Magnéli phase Ti8O15, N incorporated on the O sublattice (N_{O}) (site 14 of 15), 1 in 30; r2SCAN; density of states N(E) averaged over approximately E_F ± 0.4 eV 0.399 states/eV per atom; spin polarization around the Fermi energy 37.39 %; total magnetic moment per cell 2.965 μB; largest atomic spin magnetic moment 0.291 μB
Cu3Au-type Pt3Sn, Ni incorporated on the Sn sublattice (Ni_{Sn}), 1 in 8; r²SCAN+rVV10; density of states N(E) averaged over approximately E_F ± 0.4 eV 0.506 states/eV per atom; spin polarization around the Fermi energy -22.99 %; largest atomic spin magnetic moment 1.253 μB
Ti10Ga6C (No. 162); r²SCAN+SOC; density of states N(E) averaged over approximately E_F ± 0.4 eV 0.844 states/eV per atom
Cu4Al3 (No. 148), neutral Cu on the Al site (Cu_{Al}), 28-atom cell; r2SCAN; density of states N(E) averaged over approximately E_F ± 0.4 eV 0.176 states/eV per atom
LaInAl (No. 157); r²SCAN+SOC; density of states N(E) averaged over approximately E_F ± 0.4 eV 0.556 states/eV per atom
Ru5PtAg4Cu4 (No. 2); HSE06; density of states N(E) averaged over approximately E_F ± 0.4 eV 0.599 states/eV per atom; mixing energy relative to Pt3Ag2Cu2 and Ru3Ag2Cu2 in the C2/m structure 9.407 meV/atom
Au2Pd3Sn2 (C2/m), Ga substituting for Au, 1 in 8; r2SCAN; density of states N(E) averaged over approximately E_F ± 0.4 eV 0.339 states/eV per atom
PdCoO2 delafossite, neutral C in an interstitial position (C_{i}), 28-atom cell; SCAN; density of states N(E) averaged over approximately E_F ± 0.4 eV 0.184 states/eV per atom